r2SCAN gives orthorhombic CsZr₄Ga₂Sb₂ in Cmmm a net moment of 0.00 μB per atom.
r2SCAN gives trigonal Y₂O₂Te (yttrium oxytelluride) in P3̄m1 a net moment of 0.00 μB per atom.
r2SCAN gives hexagonal TaNb₂B₆ in P6/mmm a net moment of 0.00 μB per atom.
r2SCAN+rVV10 gives AlTi2Se4 in C2/m (remark: the magnetic order is undecided) a net moment of 0.00 μB per atom.
r2SCAN+U predicts that Ca3CeAgV3O13 in P-1 has a net moment of 0.00 μB per atom.
LDA gives tetragonal V₃RuSi₈ in P4/mmm a net moment of 0.00 μB per atom.
HSE06 gives monoclinic Ge₃F₈ in P2₁/c a net moment of 0.00 μB per atom.
r2SCAN predicts that orthorhombic Cs₂SnF₄ in Pmmn has a net moment of 0.00 μB per atom.
r2SCAN predicts that tetragonal Ba₅Hf₄TaN₁₀ in P4/n has a net moment of 0.00 μB per atom.
r2SCAN predicts that trigonal Ni₂Ga₃ in P3m1 has a net moment of 0.00 μB per atom.
r2SCAN+U gives orthorhombic TiO₂ (titanium dioxide) in Cmcm a net moment of 0.00 μB per atom.
r2SCAN gives tetragonal Pr₅Sn₂Te₂ in I4/mmm (remark: 4f moments left out; the magnetic order is undecided) a net moment of 0.08 μB per atom.
r2SCAN predicts that rhombohedral ZnSBr₂ in R3m has a net moment of 0.00 μB per atom.
r2SCAN predicts that RbNa9Pt14Cu5Au in C2/m has a net moment of 0.00 μB per atom.
r2SCAN+rVV10 predicts that NH4CsAg2Cd2I8 in P222 has a net moment of 0.00 μB per atom.
PBEsol predicts that hexagonal Na₂In₃Sn₂B₄N₄ in P6̄m2 has a net moment of 0.00 μB per atom.
r2SCAN predicts that tetragonal YMn₂Ge₂ in I4/mmm has a net moment of 0.00 μB per atom.
r2SCAN predicts that NbPt in P4/mmm has a net moment of 0.00 μB per atom.
r2SCAN predicts that trigonal Fe₃Rh₂Ga in P3̄m1 has a net moment of 1.61 μB per atom.
r2SCAN predicts that triclinic Ca₅CdWO₆F₆ in P1 has a net moment of 0.00 μB per atom.
r2SCAN+rVV10 gives tetragonal LiInGeSe₄ in I4̄ a net moment of 0.00 μB per atom.
r2SCAN gives FeGaAlSe4 in I-4 a net moment of 0.00 μB per atom.
r2SCAN gives trigonal Ti₃NbAl₂ in P3̄m1 (remark: the magnetic order is undecided) a net moment of 0.02 μB per atom.
r2SCAN+rVV10 predicts that AgF in P63/mmc has a net moment of 0.00 μB per atom.
r2SCAN predicts that hexagonal Tl₃Zr₆N₄ in P6₃/mmc has a net moment of 0.00 μB per atom.
r2SCAN predicts that orthorhombic VNiB₃ in Cmcm (remark: the magnetic order is undecided) has a net moment of 0.00 μB per atom.
r2SCAN+rVV10 predicts that rhombohedral SrSnN₂ in R3̄m has a net moment of 0.00 μB per atom.
r2SCAN+rVV10 predicts that CsSc9In8Hf3Se24 in R-3m has a net moment of 0.00 μB per atom.
r2SCAN predicts that rhombohedral CdSnTe₂ in R3̄m has a net moment of 0.00 μB per atom.
r2SCAN gives orthorhombic CdNiTi₂O₇ in Cmcm a net moment of 0.00 μB per atom.
PBEsol gives trigonal LiTa₂N₃ in P3₁12 a net moment of 0.00 μB per atom.
PBEsol predicts that rhombohedral Ti₁₄W₄B₄C₁₇ in R3̄m has a net moment of 0.00 μB per atom.